Calculated properties

Task: estimate the WC result for a (111)-oriented Cu3Au-type Ni3Pt surface (8.4 Å film) (remark: doubtful: it includes the strain energy of another functional's geometry).
Answer: surface energy σ 2.10 J m⁻²